Computed values

r²SCAN+rVV10 on rescaled r²SCAN geometries run on aluminum (Fm-3m), B–vacancy complex, equilibrium vacancies, 1 bar B2H6 + 1 bar H2, compound formation excluded (remark: not checked against measurements) finished: log₁₀ solubility of B (B/host atomic ratio) at 100 °C = -20.8, log₁₀ solubility of B (B/host atomic ratio) at 400 °C = -8.8, log₁₀ solubility of B (B/host atomic ratio) at 800 °C = -3.1
r²SCAN+rVV10 run on a-SiO2 slab with 4.1 surface OH per nm², reaction O-H* + Hf(OiPr)4 → O-Hf(OiPr)3* + iPrOH (Hf(OiPr)4 = tetraisopropoxohafnium) at a full inhibitor layer of (dimethylamino)trimethylsilane (bound by SiMe3(NMe2) + H* → SiC3H9* + C2H7N; 2.8 per nm²), less one molecule per cell,, 1.45 nm² periodic slab model (remark: not checked against measurements; from a constrained structure, not a true saddle; one patch of a glass that a learned potential made; the slab has a lower form) finished: apparent activation energy relative to the separated reactants = -0.74 eV, inhibitor-induced shift in transition-state energy (inhibited minus uninhibited surface, each at its best site) = 0.57 eV
LDA run on planar-constrained hexagonal h-AlN with 25% of the cations replaced by Sc, film constrained in plane to the (0001) net of the wurtzite phase, equibiaxial strain -2%, alloy modeled by one Al36Sc12N48 SQS (remark: not checked against measurements) finished: a-axis lattice constant = 3.139 Å, lattice constant c = 4.486 Å
HSE06 ΔSCF on r²SCAN geometries run on low-density amorphous structure of InGaZnO4 at 5.24 grams per cubic centimetre, Ga atom (neighbours O at 1.88, 1.90 and 1.92 Å; H at 1.58 Å; nearest metal In at 3.05 Å; 1.58 Å from the defect) at an O vacancy holding one H (charge +1; as H on metal; the missing O was bonded to 2 Ga and 1 Zn; nearest metals Ga at 1.8 Å, Ga at 2.1 Å, Zn at 2.7 Å, In at 3.6 Å and In at 3.9 Å) (remark: not checked against measurements; a learned potential made the glass; without the cell's charged background, about 0.2 eV higher per unit of positive charge) finished: gallium 2p core-level binding energy minus its mean value in the film without defects = 0.58 eV
HSE06+D3(BJ)//r²SCAN+rVV10 run on cluster of 2 Cu atoms on the 2×1-reconstructed Si(100) surface with one H adsorbed on each dimer atom, no chemical reaction with the support (remark: the same calculation in r2SCAN+rVV10 missed its lab check; an atom lies within the surface) finished: energy of the heaped or upright form less the flat-lying form = 0.26 eV
r2SCAN run on amorphous In-Ga oxide (In:Ga = 1:5), Ga atom (bonded to 4 O and 1 H; to 4 O without the defect; 1.83 Å from the defect) at interstitial H (charge -1; as H on metal; nearest metals Ga at 1.7 Å, Ga at 1.8 Å, Ga at 2.3 Å, Ga at 2.8 Å and In at 3.3 Å) (remark: not checked against measurements; a learned potential made the glass; usually not the lowest form at this charge; without the cell's charged background, about 0.2 eV higher per unit of positive charge; with the core hole its sign may differ) finished: Ga 1s binding energy shift in the initial-state approximation, relative to the Ga mean in the pristine film = 0.16 eV, initial-state Ga 1s core-level shift (CLS) from the same atom's binding energy in the pristine structure = -0.09 eV
r²SCAN+rVV10 run on single Ta atom adsorbed on TiN(111) with a monolayer of NH in the positions the next N layer would occupy (remark: this method missed its lab check on metal adatoms; an idealized termination; one such structure, met by chance) finished: adsorption energy from the isolated gas-phase atom, surface-incorporated or rearranged configuration = -8.353 eV
DD-RSH-CAM run on ZnTe (F-43m), interstitial Co (remark: a lower state may be missing; this method missed its lab check on levels) finished: ZPL energy for electron capture by the +2 charge state = 2.50 eV, Franck-Condon shift d_FC for capture of an electron by a center of charge +2 = 0.71 eV, emission peak energy for radiative electron capture in charge state +2 = 1.78 eV, photoluminescence linewidth at 300 K for recombination of a conduction-band electron with the defect in charge state +2 = 0.46 eV
r²SCAN-D4//PBE0-D3(BJ) run on gas-phase reaction SiH3N(C(CH3)(NCH(CH3)2))(CH(CH3)2) → HiPr-amd + SiH2, HiPr-amd: N,N'-diisopropylacetamidine (remark: the same calculation in ωB97M-V missed its lab check on main-group barriers; the saddle lies below the separated products) finished: single-step activation enthalpy at 298 K = 123.8 kJ mol⁻¹
PBE0-D3(BJ)//ωB97X-D3(BJ) run on gas-phase dissociative electron attachment e⁻ + AlPhCl → AlPh + Cl⁻ (remark: not checked against measurements) finished: thermodynamic energy threshold E_thr at 0 K = 0.20 eV
r²SCAN+rVV10//rev-vdW-DF2 run on (CH3)3CN on Mo(110), periodic surface cell of 1.12 square nanometres (remark: not checked against measurements; a forced packing, past saturation) finished: E_f/adsorbate (mean) at 4.5 per nm², gas references CH4, NH3 and H2 = 2.11 eV
scalar-relativistic Hartree-Fock run on isolated system of one neutral oxygen atom and one neutral osmium atom, most stable electronic state found, E = 0 for the dissociated atoms (remark: not checked against measurements; lacks spin-orbit coupling, which matters here) finished: potential energy of interaction with the atoms 1.4 Å apart = 2.554 eV, potential energy of interaction with the atoms 1.5 Å apart = 0.132 eV
r²SCAN+rVV10//rev-vdW-DF2 run on CO* → C* + O* on CO-precovered Ru(10-15) (8.9 CO/nm²), periodic surface cell of 1.35 square nanometres (remark: not checked against measurements; the layer rearranges into a higher form than its reference, and a lower one may exist; the search may have missed a lower arrangement of the layer) finished: Δ_rE for separately adsorbed species = 0.12 eV
HSE06-D3(BJ)//r²SCAN+rVV10 run on native copper oxide modeled as Cu2O(100) with 5.6 bridging OH nm⁻², reaction HfCp(NMe2)3 → Hf(C5H5)(NMe2)2* + NMe2* (with further changes of bonds; HfCp(NMe2)3 = (cyclopentadienyl)tris(dimethylamido)hafnium), 1.43 nm² periodic slab model (remark: r2SCAN+rVV10 missed its lab check on barriers; a lower path may exist) finished: activation barrier from the adsorbed state = 0.76 eV, apparent activation energy relative to the separated reactants = -0.58 eV
harmonic transition-state theory on r²SCAN+rVV10//rev-vdW-DF2 run on loss of one H atom from adsorbed NHN to the Ir(111) surface, leaving N2* and H* (remark: the same calculation in rev-vdW-DF2 missed its lab check on barriers; the saddle is mainly another motion than the bond's breaking) finished: 200 °C forward rate constant, log10(k/s⁻¹) = 6.1, 300 °C forward rate constant, log10(k/s⁻¹) = 7.4, 400 °C forward rate constant, log10(k/s⁻¹) = 8.4, log10 of the reverse rate constant in s⁻¹ at 300 °C, per site at unit coverages = -4.2
r²SCAN with a full core hole run on Ga2O3 (amorphous), O atom (neighbours Ga at 1.85 Å (which has 4 O), Ga at 1.88 Å (4 O), Ga at 1.92 Å (4 O); 2.38 Å from the defect) at an O vacancy (charge +2; the missing O was bonded to 3 Ga; nearest metals Ga at 2.4 Å, Ga at 2.4 Å, Ga at 3.0 Å, Ga at 3.2 Å and Ga at 3.5 Å) (remark: such values missed their lab check; a learned potential made the glass; includes a lasting rearrangement of the glass) finished: O K-edge XANES onset shift (same atom, with defect minus without) = -0.01 eV, shift in the center of gravity of the O K-edge absorption relative to the same atom without the defect = -0.50 eV
HSE06 ΔSCF on r²SCAN+rVV10 geometries run on β-Si3N4 (0001) facet functionalized with NH2 at 6.0/nm² and NH at 6.0/nm², O atom (in C4H10AlO; bonded to C and Al; accepting 3 H bonds from N) of the adsorbed product of the step N-H* + AlMe2(OiPr) → N-AlMe(OiPr)* + CH4, coverage 0.67 × 10¹⁴ cm⁻² (remark: its lab check passed, but had no case like this; the product may have lower forms) finished: O 1s XPS peak position on a binding-energy scale zeroed at the adsorbate-free surface's vacuum level and calibrated with one measured line = 534.70 eV
scalar-relativistic ωB97M-V run on an isolated pair of neutral Al and Sb atoms, lowest electronic state found, head-on collision, by centre-of-mass energy (remark: not checked against measurements) finished: internuclear separation at closest approach for E = 1000 eV = 0.541 Å
optB88-vdW//PBE0-D3(BJ) run on gas-phase reaction SiCl3OCH(CH2N(CH3)2)(CH3) → SiCl3OCH(CH2NCH3)(CH3) + CH3 (remark: not checked against measurements) finished: ΔH_298K of reaction = 296.8 kJ mol⁻¹
r²SCAN-D4//ωB97X-D3(BJ) run on ion-pair production in the gas phase (e + CrO2Cl2 → CrO2Cl⁺ + Cl⁻ + e) (remark: not checked against measurements) finished: thermodynamic energy threshold E_thr at 0 K = 10.18 eV
r²SCAN+rVV10 run on substitutional Mo on the Se site in freestanding 2H-MoSe2 monolayer (remark: not checked against measurements) finished: formation energy when neutral (from bcc Mo and solid Se) = 5.10 eV, E^f(q = 0) at the Mo-rich limit = 4.08 eV, E^f(q = 0) at the Se-rich limit = 7.14 eV
rev-vdW-DF2//r²SCAN+rVV10 run on pristine Cu(111), reaction HfCp(NMe2)3 → Hf(C5H5)(NMe2)2* + NMe2* (HfCp(NMe2)3 = (cyclopentadienyl)tris(dimethylamido)hafnium) at a full inhibitor layer of ethanol (bound by EtOH → C2H5O* + ½ H2; 4.7 per nm²), 1.48 nm² periodic slab model (remark: not checked against measurements; a surface atom is drawn up, over an unknown barrier; includes a rearrangement of the surface; the inhibitors move aside, over an unknown barrier) finished: E(adsorbed products) − E(separated reactants) = 0.46 eV
ωB97M-V//ωB97X-D3(BJ) run on the gas-phase ion-pair formation e⁻ + Nb(SiH3)F4 → NbF4⁻ + SiH3⁺ + e⁻ (remark: not checked against measurements) finished: thermodynamic energy threshold E_thr at 0 K = 8.07 eV
HSE06 ΔSCF on r²SCAN geometries run on amorphous multicomponent oxide with In, Ga and Zn cations in a mole ratio of 4:1:1, O atom (neighbours Ga at 1.86 Å (which has 4 O), Ga at 1.99 Å (4 O), In at 2.05 Å (4 O); 2.4 Å from the defect) at an O vacancy holding two H (charge 0; as two H on metals; the missing O was bonded to 3 In and 1 Ga; nearest metals In at 2.2 Å, In at 2.2 Å, In at 2.2 Å, Ga at 2.3 Å and In at 3.1 Å) (remark: not checked against measurements; a learned potential made the glass) finished: oxygen 1s core-level binding energy minus its mean value in the film without defects = 0.21 eV
HSE06 on r²SCAN+rVV10 geometries run on free-standing Hf0.5Zr0.5O2 slab (parent phase: polar orthorhombic Pca21, orientation: (011), cation layers: 5), c-axis polarization, alternating hafnium and zirconium planes, uncovered surfaces (remark: not checked against measurements; it may have no barrier to the lower form; only metastable; the k-mesh can miss a band edge) finished: ionisation energy of the positively polarised face = 5.45 eV, ionization potential of the negatively polarized surface = 6.99 eV, EA (positive polar face) = 1.49 eV, EA of the negatively polarized surface = 3.02 eV, calculated energy band gap (counting any surface states) = 3.96 eV
ωB97M-V//PBE0-D3(BJ) run on gas-phase reaction SF4 → SF3 + F (remark: not checked against measurements) finished: bond dissociation energy at 298 K (as an enthalpy) = 396.3 kJ mol⁻¹, ΔG_r at 298 K and 1 bar = 348 kJ mol⁻¹, ΔG_r at 500 K and 1 bar = 316 kJ mol⁻¹, ΔG_r at 700 K and 1 bar = 283 kJ mol⁻¹
r²SCAN-D4//ωB97X-D3(BJ) run on gas-phase ion-pair formation e⁻ + tBu-dad → (CH3)2CNCHCHNC(CH3)3⁺ (rearranged) + CH3⁻ + e⁻, parent molecule: 1,4-di-tert-butyl-1,4-diazabutadiene (remark: not checked against measurements) finished: thermodynamic energy threshold E_thr at 0 K = 8.14 eV
HSE06 on r²SCAN geometries run on amorphous In-Ga-Zn oxide (In:Ga:Zn = 2:1:3), In atom (bonded to 5 O and 1 H; to 6 O without the defect; 2.25 Å from the defect) at an O vacancy holding two H (charge +2; as one H on metal and a hydroxyl; the missing O was bonded to 1 In and 2 Zn; nearest metals Zn at 1.9 Å, In at 2.2 Å, Zn at 2.4 Å, In at 3.1 Å and Zn at 3.6 Å) (remark: such values missed their lab check, which had only other elements; a learned potential made the glass) finished: C_Q(¹¹⁵In) = -323 MHz
PBEsol on r²SCAN geometries run on niobium nitride (P-6m2), Al hopping between interstitial positions (remark: not checked against measurements) finished: barrier to migration parallel to the (001) plane = 3.02 eV, E_m (3D), upper bound = 3.96 eV, highest saddle-point energy along the Al diffusion path relative to bulk Al = 10.85 eV
CCSD(T)//ωB97X-D3(BJ) run on dissociative (e,2e) ionization of gas-phase BO(OH) to OH⁺ and neutral BO (remark: not checked against measurements) finished: thermodynamic energy threshold E_thr at 0 K = 18.98 eV
B2GP-PLYP-D3(BJ)//ωB97X-D3(BJ) run on the gas-phase dissociative ionization e⁻ + TaOI → TaO⁺ + I + 2 e⁻ (remark: not checked against measurements; includes a large, rough spin-orbit shift; a ground state's spin is unsure) finished: thermodynamic energy threshold E_thr at 0 K = 10.89 eV
RPBE on rescaled rev-vdW-DF2 geometries run on one B atom filling a single Rh vacancy 2.3 Å beneath the Al/Rh-terminated (110) facet of RhAl, relaxed B position: off-site (remark: the same calculation in rev-vdW-DF2 missed its lab check on pure metals) finished: substitution energy E_sub with BH3 gas minus 3/2 H2 as the B reservoir and solid Rh as the Rh reservoir = 2.56 eV, E_seg (vs. equivalent site 4.3 Å deep, negative when this site is preferred) = -1.07 eV